compound	symmetry	system	theory	result
Fe$_{2}$Pd$_{8}$Sb (100)	C2/m	20.0 Å thick film	HSE03	DOS near E$_{F}$ (about ±0.2 eV) 0.384 states/eV per atom; spin polarization ratio near the Fermi energy -28.63 %; maximum site-projected spin moment 3.753 Bohr magnetons
Ta$_{2}$Co	I4/mcm	-	r2SCAN+rVV10	DOS near E$_{F}$ (about ±0.2 eV) 0.819 states/eV per atom